DFT results

Within HSE12s, Li2CaI4 (110) in C2/m, No. 12 (film thickness 13.0 Å) is found to have a valence band maximum below the vacuum level of 7.2 eV.
Within MVS, a (001) film of RbNaMgO2 (about 9 Å thick (on the ordered crystal's own axes), with Tl for the outermost Rb) is found to have a valence band maximum below the vacuum level of 4.3 eV.